PBE+D3 gives a neutral Cl vacancy in Mg2PCl in P3m1, #156 (36-atom supercell, referenced to the pure elements) (remark: doubtful: it includes the strain energy of another functional's geometry) a defect formation enthalpy ΔH_f of 5.02 eV.

PBE predicts that the (10-10) surface of cinnabar HgTe in P3121 (14.9 Å film) has a calculated lowest direct band-gap energy E_dir of 0.849 eV. Measurements on bulk HgTe (zincblende, F-43m) find a band gap of 0.0 eV (298 K, zero-gap, direct).

PBEsol predicts that half-Heusler HfPtGe in F-43m, #216 (remark: doubtful) has a unit-cell parameter a of 6.110 Å.

PBEsol gives TiZnTe4 in P2/m, #10 a unit-cell parameter a of 5.806 Å, a b-axis length of 3.817 Å and a unit-cell edge length c of 7.400 Å.

r2SCAN gives the (0001) facet of phenacite-type trigermanium tetranitride (slab thickness = 6.2 Å) an electron affinity (EA) of 5.05 eV.

r2SCAN gives the (010) facet of CuSn4 in Ccce, #68 (slab thickness = 6.0 Å) a calculated bandgap of 0.00 eV.

PBEsol+D3(BJ) gives the (11-20) surface of MgHgS2 in R3m (6.1 Å film) a calculated bandgap of 1.97 eV.

r²SCAN+rVV10 gives a neutral O vacancy (next to 1 Al, 1 Sc and 2 Y) in Y2ScAlO6 in R3, #146 (40-atom supercell, referenced to the pure elements) a defect formation enthalpy ΔH_f of 7.14 eV.

PBE+D3(BJ) predicts that P incorporated on the Se sublattice in Al2SeS in P-6m2, #187 (doped at 1 in 8, biaxially strained by -2.25% in the (0001) plane) has a unit-cell parameter a of 3.555 Å, a unit-cell edge length c of 16.01 Å, a mean dopant-site bond length (CN = 3) of 2.318 Å and a per-atom volume change ΔV/V_0 of -1.365 %.

vdW-DF-cx gives a 2D sheet of CdI2-type hafnium(IV) sulfide (N = 2 layers) an electron affinity (EA) of 5.20 eV.

HSE06 gives a (110) film of KCl (about 8 Å thick, with Rb for the outermost K) an E_vac − E_VBM of 6.16 eV.

PBE gives Ta4Cu3PtAl8 in Immm, #71 a mass density of 8.742 g/cc, a mean nearest-neighbour distance of 2.706 Å, a unit-cell parameter a of 5.426 Å, a b-axis length of 8.537 Å, a unit-cell edge length c of 10.87 Å and an average distance from Cu to its 12 nearest neighbors of 2.815 Å.

r2SCAN predicts that InGaAl2O6 in Cm, #8 has a calculated bandgap of 3.35 eV.

PBEsol gives the (100) facet of disilicon carbide in Imm2, #44 (slab thickness = 9.7 Å) a calculated bandgap of 0.47 eV.

PBE+D3(BJ) predicts that TiSn2S4Se2 in Cm has a calculated energy gap between occupied and unoccupied states of 0.042 eV.

PBE gives the (110) surface of HfTiC2 in P4/mmm (4.5 Å film) (remark: doubtful: it includes the strain energy of another functional's geometry) a surface energy of 1.75 J/m².